{"compound": "bixbyite diindium trioxide", "system": "pair made of a Zn dopant on an In site and interstitial H (Zn(In)–H(i)), charge +1, spin 1/2, on the In site with 6 O at a mean 2.19 Å, about C1 symmetry, nucleus: In with 6 O at 2.15 to 2.26 Å, 2.26 Å from the atom with the most spin", "method": "hybrid DFT (HSE06)", "remark": "the isotropic part lacks core polarization", "A(¹¹⁵In) principal value (smallest in magnitude) [MHz]": -56.0, "indium-115 hyperfine tensor eigenvalue with the second-largest absolute value [MHz]": -58.0, "¹¹⁵In HFC tensor principal value of greatest magnitude [MHz]": -62.7}
{"compound": "indium gallium zinc oxide (InGaZnO4)", "space_group": "No. 10", "system": "pair made of an Al dopant on a Ga site and interstitial F (Al(Ga)–F(i)), Ga and Zn ordered in rows, charge +2, spin 3/2, about C1 symmetry, nucleus: In with 6 O at 2.13 to 2.27 Å, 3.31 Å from the atom with the most spin", "method": "hybrid DFT (HSE06)", "remark": "the isotropic part lacks core polarization", "A(¹¹⁵In) principal value (smallest in magnitude) [MHz]": -5.82, "indium-115 hyperfine tensor eigenvalue with the second-largest absolute value [MHz]": -5.94, "¹¹⁵In HFC tensor principal value of greatest magnitude [MHz]": -6.20}
{"compound": "zincblende indium monophosphide", "space_group": "No. 216", "system": "In monovacancy (V(In)), charge 0, spin 1/2, about Cs symmetry, nucleus: In with 4 P at 2.56 to 2.57 Å, 4.36 Å from the atom with the most spin, mean of 2 alike", "method": "hybrid DFT (HSE06)", "remark": "a lower, rearranged state exists; the state is in doubt; the isotropic part lacks core polarization", "A(¹¹⁵In) principal value (smallest in magnitude) [MHz]": 194, "indium-115 hyperfine tensor eigenvalue with the second-largest absolute value [MHz]": 197, "¹¹⁵In HFC tensor principal value of greatest magnitude [MHz]": 218}